Task: estimate the HSE06 on r2SCAN+rVV10 geometries result for Ca-doped tetragonal (P42/nmc) HfO2 with Ca on 3.12% of cation sites and compensating vacancies on 1.56% of O sites (coherent with the (111) plane of the polar phase at +2% biaxial strain, in its own most stable orientation, one SQS supercell (Hf31CaO63)) (remark: not checked against measurements; the tetragonal cell is distorted, and is tetragonal only on average).
Answer: calculated energy gap (counting any defect levels) 5.74 eV

Task: estimate the r2SCAN+rVV10 result for rutile TiO2 with 2 In for Ti and 2 F for O in 8 formula units (lowest arrangement found, stress-free, space group Amm2) (remark: not checked against measurements).
Answer: calculated energy gap 2.57 eV

Task: estimate the HSE result for Li-Si co-doped wurtzite AlN with 12.5% Li and 25% Si on the cation sites (σ = 0, single SQS configuration, Al30Si12Li6N48) (remark: this method missed its lab check).
Answer: calculated energy gap (counting any defect levels) 3.75 eV

Task: estimate the DD-PBE0 on r2SCAN+rVV10 geometries result for rutile TiO2 with 2 Sc for Ti and 1 W for Ti in 8 formula units (lowest arrangement found, stress-free, space group Imm2) (remark: not checked against measurements).
Answer: calculated energy gap 3.25 eV

Task: estimate the GGA-PBEsol result for wurtzite ZnO with Mg on 50% of the cation sites ((0001) film at -1% biaxial strain, one quasi-random Zn24Mg24O48 cell) (remark: the same calculation in HSE06 missed its lab check).
Answer: calculated energy gap (counting any defect levels) 1.85 eV

Task: estimate the HSE06 on r2SCAN+rVV10 geometries result for Gd- and F-doped o-Hf0.5Zr0.5O2 (Pca2₁), Gd on 3.12% of cation sites and F on 1.56% of anion sites (all stresses relaxed to zero, one SQS model Zr16Hf15GdO63F, homogeneous (not domain-wall) switching with polar and spacer layers swapped) (remark: another path to the same state is lower; 4f levels left out).
Answer: calculated energy gap (at the transition state) 6.24 eV

Task: estimate the HSE06 on r2SCAN+rVV10 geometries result for anatase-phase TiO2 with 2 Al substituted for Ti and 1 O atom removed in a cell of 8 formula units (lowest arrangement found, (001) film at 0% biaxial strain, space group P-1) (remark: not checked against measurements; the anatase cell is partly reconstructed).
Answer: calculated energy gap 4.42 eV

Q: What does HSE06 on r2SCAN+rVV10 geometries give for the 180° domain wall on (21-30) in wurtzite GaN (an IDB* with a kink every 2½ cells, whose step moves those kinks, at -3% biaxial strain across the polar axis) (remark: not checked against measurements; small changes of the gap are unreliable)?
A: The calculated energy gap (of a single domain, on the supercell's k-mesh) is 3.33 eV, the calculated energy gap (with the walls, on the supercell's k-mesh) is 3.42 eV, the valence-band edge shift with respect to the single domain is -0.03 eV and the CBM shift with respect to the single domain is 0.07 eV.

Task: estimate the HSE06 on r2SCAN+rVV10 geometries result for Sc/V co-substituted anatase TiO2 with 1 Sc and 1 V on the Ti sublattice per 8 f.u. (most stable of the configurations tested, unstressed P-42m structure) (remark: not checked against measurements).
Answer: calculated energy gap 3.28 eV

Task: estimate the HSE06 on r2SCAN+rVV10 geometries result for monoclinic (P21/c) HfO2 with Sr on 3.12% of the cation sites and compensating vacancies on 1.56% of the O sites (clamped to the polar phase's (111) plane at -1% biaxial strain, in its own lowest orientation, one quasi-random Hf31SrO63 cell) (remark: not checked against measurements; the monoclinic phase is strongly distorted).
Answer: calculated energy gap (counting any defect levels) 5.47 eV

Task: estimate the DFT-LDA result for zinc blende AlN with Yb on 16.7% of the cation sites (stress-free, one quasi-random Al40Yb8N48 cell) (remark: the same calculation in HSE06 missed its lab check; 4f levels left out).
Answer: calculated energy gap (counting any defect levels) 2.93 eV

Q: What does DD-PBE0 on r2SCAN+rVV10 geometries give for perovskite SrTiO3 with 1 Zn and 2 Ta both substituting for Ti per 8 formula units (most stable of the configurations tested, unstressed, P1 space group) (remark: not checked against measurements; its symmetry isn't settled)?
A: The calculated energy gap is 3.08 eV.

Task: estimate the GGA-PBEsol result for tetragonal P42/nmc ZrO2 co-doped with Y on 12.5% of cation sites and F on 6.25% of anion sites (σ = 0, single SQS configuration, Zr28Y4O60F4) (remark: not checked against measurements).
Answer: calculated energy gap (counting any defect levels) 4.10 eV

Q: What does r2SCAN+rVV10 give for zinc blende Ga0.75Sc0.25N with Gd on 4.17% of the cation sites (stress-free, one quasi-random Ga34Sc12Gd2N48 cell) (remark: the same calculation in HSE06 missed its lab check; 4f levels left out)?
A: The calculated energy gap (counting any defect levels) is 2.63 eV.

Task: estimate the GGA-PBEsol result for vacancy-compensated Fe-doped HfO2 (monoclinic, P21/c) with 12.5% Fe on cation sites and 3.12% vacancies on O sites (σ = 0, single SQS configuration, Hf28Fe4O62) (remark: not checked against measurements).
Answer: calculated energy gap (counting any defect levels) 0.71 eV

Task: estimate the DFT-LDA result for polar orthorhombic Hf0.5Zr0.5O2 (space group 29) with a cation-site Ti fraction of 6.25% (coherent with the (001) plane of the polar phase at -2% biaxial strain, in its own most stable orientation, one SQS supercell (Hf15Zr15Ti2O64)) (remark: not checked against measurements).
Answer: calculated energy gap (counting any defect levels) 3.05 eV

Task: estimate the DFT-LDA result for Ca-Hf co-doped wurtzite AlN with 8.33% Ca and 8.33% Hf on the cation sites ((0001) film, εxx = εyy = +3%, single SQS cell (Al40Ca4Hf4N48)) (remark: the same calculation in HSE06 missed its lab check).
Answer: calculated energy gap (counting any defect levels) 2.47 eV

Q: What does HSE06 on r2SCAN+rVV10 geometries give for monoclinic (P21/c) Hf0.5Zr0.5O2 with Gd on 6.25% and Ga on 6.25% of cation sites and compensating vacancies on 3.12% of O sites (σ = 0, single SQS configuration, Hf14Zr14Gd2Ga2O62) (remark: not checked against measurements; 4f levels left out)?
A: The calculated energy gap (counting any defect levels) is 5.52 eV.

Q: What does HSE06 on r2SCAN+rVV10 geometries give for zinc blende Al0.75Sc0.25N with In on 4.17% of the cation sites (stress-free, one quasi-random Al34Sc12In2N48 cell) (remark: this method missed its lab check)?
A: The calculated energy gap (counting any defect levels) is 4.13 eV.

Q: What does GGA-PBEsol give for the tetragonal polymorph of HfO2 (P42/nmc) with titanium replacing 3.12% of the host cations (σ = 0, single SQS configuration, Hf31TiO64) (remark: not checked against measurements)?
A: The calculated energy gap (counting any defect levels) is 3.53 eV.

Q: What does r2SCAN+rVV10 give for Mg-Si co-doped wurtzite Al0.67Sc0.33N with 8.33% Mg and 8.33% Si on the cation sites (σ = 0, single SQS configuration, Al24Sc16Si4Mg4N48) (remark: the same calculation in HSE06 missed its lab check)?
A: The calculated energy gap (counting any defect levels) is 2.95 eV.

Q: What does DD-PBE0 on r2SCAN+rVV10 geometries give for rutile-structured TiO2 with Ti-site co-substitution of 3 Ga and 3 Ta per 8-f.u. supercell (one quasi-random cell, stress-free, space group Imm2) (remark: not checked against measurements)?
A: The calculated energy gap is 3.89 eV.

Task: estimate the HSE06 on r2SCAN+rVV10 geometries result for polar o-phase HfO2 with Zr replacing 50% of the cations plane by plane, in adjacent cation planes normal to its a axis (uniform P → −P switching, polar ↔ spacer layer conversion, unstressed Hf16Zr16O64 cell) (remark: another path to the same state is lower).
Answer: calculated energy gap (at the transition state) 6.30 eV

Task: estimate the GGA-PBEsol result for wurtzite-structure GaN with 8.33% of its cation sites occupied by Gd ((0001) film, εxx = εyy = +3%, single SQS cell (Ga44Gd4N48)) (remark: the same calculation in HSE06 missed its lab check; 4f levels left out).
Answer: calculated energy gap (counting any defect levels) 1.46 eV